DFT results

- HfSnPtS₆ (space group P312, no. 149), 2D form, thickness of 2 layers: r²SCAN+rVV10 cleavage energy 0.27 J/m2
- Ti₄MnAu₃ (space group P4/mmm, no. 123), Zr(Ti) center (13-fold site), 25% Zr substitution: r²SCAN+SOC density of states within about 0.4 eV of the Fermi level 0.766 states/eV per atom, net spin moment of the cell 1.968 μB, largest spin moment on one atom 0.772 μB, largest orbital moment on one atom, in size 0.007 μB